Computed values

- CHCHCCCHC adsorbed on Ir(211): rev-vdW-DF2 (remark: this method missed its lab check) formation energy relative to CH4(g) and H2(g) 5.79 eV
- free-standing (010) slab of nonpolar orthorhombic (Pbcn) Hf0.5Zr0.5O2 with 2 cation layers, clean slab, Hf and Zr on alternating planes, indexed to a 4.9 × 5.7 × 5.2 Å bulk cell: one-shot HSE06 on r2SCAN+rVV10 orbitals and geometries (remark: this method missed its lab check; it may have no barrier to the lower form; only metastable; the k-mesh can miss a band edge) ionization energy from the bulk VBM at the surface with the higher vacuum level 6.49 eV, bulk-based ionization potential (IP) of the surface with lower E_vac 6.21 eV